Simulation summary

When the (11-20) surface of Y2AuCuSi2 [P-6m2] (4.2 Å film) is calculated with DFT-r2SCAN, the nearest-neighbor distance averaged over all atoms is 2.554 Å, the slab thickness d between the centres of the outermost atoms is 2.328 Å and the closest atom–atom distance is 2.335 Å.

We ran SG4 on Zn<sub>Ag</sub> (site 2 of 5) in Ag<sub>5</sub>CuSn<sub>2</sub> [No. 42] (1 out of 20) and found that its average DOS within approximately ±0.4 eV of the Fermi level is 0.263 states/eV per atom.

We ran DFT-r2SCAN on a (110)-oriented BaNb<sub>2</sub>O<sub>6</sub> surface [No. 12] (d<sub>slab</sub> = 10.8 Å) and found that its ionization energy is 6.87 eV.

We ran r2SCAN+rVV10 on a (110)-oriented Nb<sub>8</sub>Rh surface [No. 139] (d<sub>slab</sub> = 6.8 Å) and found that its electron work function is 4.71 eV.

When S substituting for As (site 3 of 3) in Ga8P5As3 [P1] (1 in 6) is calculated with r2SCAN+D3(BJ)-ATM (remark: doubtful), the ΔE<sub>sub</sub> is 0.52 eV.

When a (0001)-oriented IrCo<sub>2</sub>Al<sub>4</sub> surface [No. 166] (d<sub>slab</sub> = 19.4 Å) is calculated with TM, the average DOS within approximately ±0.2 eV of the Fermi level is 0.617 states/eV per atom.

When Mo<sub>4</sub>Pd<sub>7</sub>Pt [No. 5] is calculated with vdW-DF-C09 (remark: doubtful: it includes the strain energy of another functional's geometry), the formation energy is -0.17 eV atom⁻¹.

We ran DFT (LDA) on Br<sub>S</sub> (site 9 of 9) in Sn<sub>4</sub>PtS<sub>9</sub>Se [No. 8] (x_Br = 11.1%) and found that its computed largest spacing between adjacent energy levels near the Fermi level is 0.578 eV and its computed energy gap between occupied and unoccupied states is 0.000 eV.

When Hg<sub>Cd</sub> in Rb<sub>2</sub>CaCdF<sub>6</sub> [No. 225] (1 out of 4) is calculated with DFT-HSE06 (remark: doubtful: it includes the strain energy of another functional's geometry), the ΔE<sub>sub</sub> is 2.63 eV.

When MgIn<sub>7</sub> [No. 225] is calculated with DFT-PBEsol (remark: doubtful), the average DOS within approximately ±0.4 eV of the Fermi level is 0.513 states/eV per atom.

We ran BEEF-vdW on a (110)-oriented BaSr<sub>4</sub>Ca surface [No. 123] (d<sub>slab</sub> = 13.3 Å) (remark: doubtful: it includes the strain energy of another functional's geometry) and found that its surface energy σ is 0.39 J m-2.

When the (100) surface of Hf2TiCrN4 [I-4m2] (8.8 Å film) is calculated with DFT-PBEsol, the electron work function is 2.85 eV.

When a (110)-oriented W<sub>2</sub>MoCo<sub>3</sub> surface [No. 25] (d<sub>slab</sub> = 6.4 Å) is calculated with AM05, the electron work function is 4.52 eV.

When neutral Po<sub>Sc</sub> in ScPoBr [No. 59] (24-atom simulation cell) is calculated with rVV10 (remark: doubtful), the cell spin magnetic moment is 0.333 μB and the largest local spin magnetic moment μ<sub>spin</sub> is 0.102 μB.

We ran DFT-r2SCAN on Mg<sub>Ca</sub> in BaCaGe [No. 62] (1 out of 8) and found that its ΔE<sub>sub</sub> is 0.49 eV.

When a (100)-oriented BaCaZnBi<sub>2</sub> surface [No. 36] (d<sub>slab</sub> = 4.8 Å) is calculated with DFT (LDA), the ionization energy is 3.11 eV.

When Ru2B3 [P63/mmc] is calculated with MS-B86bl, the average DOS within approximately ±0.4 eV of the Fermi level is 0.200 states/eV per atom.

We ran DFT-HSE06 on a (001)-oriented film of LaIrGe<sub>2</sub> (slab thickness of about 9 Å) and found that its computed electronic band gap is 0.00 eV.

When a sheet of AlGeTe3 is calculated with N12, the average DOS within approximately ±0.4 eV of the Fermi level is 0.435 states/eV per atom.

When a 2D slab of HfZr<sub>2</sub>S<sub>3</sub>Te<sub>3</sub> [No. 1] (2-layer-thick film) is calculated with rVV10, the electron work function is 5.16 eV.

We ran DFT-PBEsol on a (100)-oriented film of Y<sub>2</sub>Ni<sub>2</sub>Sn (around 7 Å in thickness, indices relative to the ordered structure's axes, outermost Ni exchanged for Cu) and found that its nearest-neighbor distance averaged over all atoms is 2.626 Å, its thickness between the outermost atoms is 5.960 Å and its nearest-neighbour distance from a substitution site to the rest of the slab is 2.458 Å.

We ran optB88-vdW on Se substituting for S in V2CS2 [R-3m] (1 in 14) (remark: doubtful: it includes the strain energy of another functional's geometry) and found that its ΔE<sub>sub</sub> is 0.67 eV.

When the (110) surface of TiV2Mo [Fm-3m] (8.6 Å film) is calculated with DFT-HSE06, the computed electronic band gap is 0.00 eV.

When neutral Ti<sub>i</sub> in ScZrTi<sub>2</sub>P<sub>2</sub> [No. 107] (30-atom simulation cell) is calculated with AM05, the average DOS within approximately ±0.4 eV of the Fermi level is 0.777 states/eV per atom.

When a neutral H interstitial in TiHfTaSe6 [P3m1] (36-atom cell) is calculated with rVV10, the average DOS within approximately ±0.4 eV of the Fermi level is 0.434 states/eV per atom.

When Sc4SbP2S [Cmmm] is calculated with DFT (LDA) (remark: doubtful: it includes the strain energy of another functional's geometry), the formation energy is -1.53 eV atom⁻¹.

When neutral Al<sub>Mn</sub> in TaVMn<sub>2</sub>Ir<sub>2</sub>Al<sub>2</sub> [No. 115] (32-atom simulation cell) is calculated with DFT-r2SCAN, the average DOS within approximately ±0.4 eV of the Fermi level is 0.522 states/eV per atom.

We ran BEEF-vdW on HfFeRhIn [No. 216] and found that its average DOS within approximately ±0.4 eV of the Fermi level is 0.421 states/eV per atom.

When Mo<sub>W</sub> (site 4 of 4) in NbW<sub>7</sub> [No. 123] (1 out of 28) is calculated with DFT-PBEsol, the average DOS within approximately ±0.4 eV of the Fermi level is 0.420 states/eV per atom.

We ran DFT-PBEsol on Hf<sub>Ti</sub> in TiBi<sub>4</sub> [No. 15] (1 out of 6) and found that its a-axis length is 9.246 Å, its b-axis length is 13.43 Å, its cell length c is 5.804 Å, its ⟨d⟩ from the doped site to its 10 NNs is 3.003 Å and its lattice volume change on a per-atom basis is 0.836 %.

We ran DFT-r2SCAN on neutral V<sub>K</sub> in KBe<sub>4</sub>As<sub>3</sub> [No. 123] (32-atom supercell, elemental reference states) and found that its energy of formation is 2.22 eV.

When SrPt<sub>2</sub>Si [No. 153] is calculated with DFT-PBEsol, the average DOS within approximately ±0.4 eV of the Fermi level is 0.389 states/eV per atom.